{"formula": "4H-SiC", "case": "Pt substitutional on Si, 4H polytype, hexagonal (h) Si site, charge +2, no free-carrier scattering, 1e20 defects/cm³", "xc": "r2SCAN + T-matrix and Boltzmann transport", "remark": "this method missed its lab check on dopants that give free carriers; the defect's scattering is probably a little low", "mean defect-induced phonon scattering rate at 2 THz [ns⁻¹]": 6.3, "mean defect-induced phonon scattering rate at 3 THz [ns⁻¹]": 370, "mean defect-induced phonon scattering rate at 4 THz [ns⁻¹]": 270, "mean defect-induced phonon scattering rate at 6 THz [ns⁻¹]": 58, "mean defect-induced phonon scattering rate at 8 THz [ns⁻¹]": 63, "mean defect-induced phonon scattering rate at 12 THz [ns⁻¹]": 96}